Compound	Symmetry	Method	Remark	Highest zone-centre vibration of the computed cell [cm⁻¹]
Cs3RbC4N4	Fmm2	HSE06	doubtful: the cell may not be fully relaxed	2172
NaTi2BiO6	R3, rhombohedral	r²SCAN	-	816.5